First-principles data

formula & case & functional & result \\
\hline
two-atom system of uncharged Ca and Ru in free space & sign convention: + for a positive Ru end, state: lowest found & scalar-relativistic r²SCAN & dipole moment with the atoms 1.2 Å apart 0.89 D; dipole moment with the atoms 1.3 Å apart 0.14 D; dipole moment with the atoms 1.4 Å apart -0.68 D; dipole moment with the atoms 1.5 Å apart -1.48 D; dipole moment with the atoms 1.6 Å apart -2.24 D; dipole moment with the atoms 1.8 Å apart -4.53 D \\
gaseous [La(tBu)3]2 & - & PBE0-D3(BJ) & electric dipole moment 1.09 D; HOMO level -4.99 eV; computed HOMO–LUMO gap 4.54 eV; zero-point energy (ZPE) 1877.7 kJ mol⁻¹; molar entropy under standard conditions of pressure, 298 K 978 J/(mol K); harmonic wavenumber of the strongest infrared band 2978 cm⁻¹ \\
two-atom system of uncharged F and Co in free space & sign convention: + for a positive Co end, state: lowest found & scalar-relativistic r²SCAN & dipole moment with the atoms 0.4 Å apart -0.32 D; dipole moment with the atoms 0.45 Å apart -0.96 D; dipole moment with the atoms 0.5 Å apart -1.52 D; dipole moment with the atoms 0.6 Å apart -2.47 D; dipole moment with the atoms 0.7 Å apart -3.11 D; dipole moment with the atoms 0.8 Å apart -3.26 D \\
gaseous PdO & name: palladium monoxide & ωB97M-V without VV10//ωB97X-D3(BJ) & μ 4.31 D \\